Calculated properties

According to B2GP-PLYP-D3(BJ)//ωB97X-D3(BJ), the YClI⁺ + Cl + 2e⁻ channel in electron ionization of gaseous YCl₂I (remark: not checked against measurements) has a thermochemical onset at 0 K of 11.75 eV.
At the r²SCAN+rVV10 level, an unsupported 6-cation-layer HfO₂ (110) slab cleaved from the tetragonal P42/nmc phase (Miller indices referred to a 3.6 × 3.6 × 5.2 Å cell, 3 H₂O adsorbed per 26 Å² surface cell on each side) (remark: not checked against measurements) shows an E_form from bulk monoclinic P21/c and free molecular H₂O at 0 K of -45.6 meV per cation and a relative energy of the parent bulk polymorph, referenced to bulk monoclinic P21/c of 127.8 meV per cation.
According to LDA on PBEsol geometries, anti-site disordering in Cu₃Al (space group Pmmn) (degree of long-range order η = 0.00, 1 for perfect order, 0 for a random alloy) has a density of states at the Fermi level of 0.30 states/(eV atom) and a ΔE per atom with respect to the ideal crystal of 0.075 eV per atom.
At the rev-vdW-DF2//r²SCAN+rVV10 level, B2H6 adsorbed on bare bixbyite In2O3(111) (coverage 0.56 per nm², reacted: split into 2 × BH2 (on O) and H2 (unbound), 4 B-H bonds opened and 1 H-H bond formed) (remark: not checked against measurements; electrons probably enter the slab's conduction band, so it's sensitive to the cell and method; other products may be lower) shows an energy of reactive adsorption from the gas phase, negative for exothermic adsorption of -2.47 eV.
At the PBE0-D3(BJ)//ωB97X-D3(BJ) level, the gas-phase dissociative ionization e⁻ + GaMe2I → GaMe2 + I⁺ + 2 e⁻ (remark: not checked against measurements) shows a thermochemical onset at 0 K of 13.80 eV.
According to optB88-vdW//r²SCAN+rVV10, RuO4 adsorbed on a full inhibitor layer of butanal (bound by butanal → C4H7O* + ½ H2; 5.6 per nm²) on clean TiN (100) facet (cell footprint 1.78 nm²) (remark: not checked against measurements; the adsorbed precursor is ionized, so this holds only at about one per cell) has an adsorption energy for molecular (undissociated) adsorption, negative if favorable of -1.11 eV.
According to scalar-relativistic r²SCAN, an isolated pair of neutral K and Ru atoms (lowest electronic state found, relative to the separate atoms) (remark: not checked against measurements) has an interatomic potential at 0.6 Å of 856.3 eV, an interatomic potential at 0.7 Å of 514.9 eV, an interatomic potential at 0.8 Å of 305.0 eV, an interatomic potential at 0.9 Å of 182.8 eV, an interatomic potential at 1 Å of 113.3 eV and an interatomic potential at 1.1 Å of 72.20 eV.
At the r²SCAN + transition-state theory level, interstitial H in non-crystalline In-Zn oxide of metal ratio In:Zn = 1:5 (150-atom cell, configuration 5) (remark: a learned potential made the glass; the activation energy is too high, to judge by measurements) shows an Arrhenius activation energy of the defect diffusivity (q = +1, 100–400 °C) of 1.15 eV and a base-10 logarithm of the diffusivity prefactor D0 in cm²/s in the +1 charge state, 100–400 °C of -0.5.
At the rev-vdW-DF2//r²SCAN+rVV10 level, the reaction N-H* + Hf(MeCp)2Me(OMe) → N-Hf(MeCp)2Me* + MeOH (Hf(MeCp)2Me(OMe) = methoxo(methyl)bis(methylcyclopentadienyl)hafnium) at a full inhibitor layer of acetylacetone (enol) (bound by Hacac + NH2* → C5H7O2* + NH3; 3.4 per nm²), less one molecule per cell, on NH₂/NH-terminated amorphous Si₃N₄ (4.3 NH₂/nm², 4.3 NH/nm²) (cell footprint 1.16 nm²) (remark: not checked against measurements; its edge-sharing tetrahedra may be unusually reactive; one patch of a glass that a learned potential made; the slab has a lower form) shows a reaction energy including product desorption, relative to the separated reactants of 1.75 eV.
At the rev-vdW-DF2//r²SCAN+rVV10 level, the etch step (*Si)SiCl3 → *SiCl + SiCl2(g) (SiCl2 leaving) on Si(111) terminated with one H per outermost Si atom (simulation cell with a 1.15 nm² cross-section parallel to the surface) (remark: r2SCAN+rVV10 missed its lab check on barriers) shows an Ea of 1.67 eV, an energy barrier of the back reaction from the adsorbed products of 0.26 eV and a largest cumulative energy rise from any state to a later one on the reaction and desorption pathway of 1.69 eV.
At the PBEsol level, perovskite SrTiO₃ with 4 Sr replaced by Ba in a supercell of 8 formula units (one quasi-random cell, (001) film at +2% biaxial strain, space group Ama2, pseudocubic axes a ≤ b) (remark: the same calculation in r2SCAN+rVV10 missed its lab check; for one orientation of the dopants; the cell is polar, so this may be a frozen ferroelectric's response; r2SCAN+rVV10 missed a lab check of how strain shifts anatase's soft mode; omits the quantum motion that keeps real SrTiO3 non-polar) shows a frequency of the a-polarised soft phonon of 135 cm^-1, a soft-mode frequency (E ∥ b) of 135 cm^-1, a polar soft-mode frequency ωSM along c of 138 cm^-1, a soft-mode share of the a-axis lattice permittivity of 0.21, a proportion of the ionic dielectric response along b arising from the soft phonon of 0.21 and a relative contribution of the soft mode to the lattice dielectric constant along c of 0.41.
According to harmonic transition-state theory on r²SCAN+rVV10//rev-vdW-DF2, the reaction Al(CH3)(Cp)* → Al(Cp)* + CH3* on Al/Ir-terminated IrAl(110) (remark: the same calculation in rev-vdW-DF2 missed its lab check on barriers) has a decadic logarithm of the forward rate coefficient in s⁻¹ at 200 °C of -5.4, a decadic logarithm of the forward rate coefficient in s⁻¹ at 300 °C of -2.3, a decadic logarithm of the forward rate coefficient in s⁻¹ at 400 °C of 0.0 and a log10 of the reverse rate coefficient in s⁻¹ per surface site at 300 °C, for unit coverages of the reacting species of 1.6.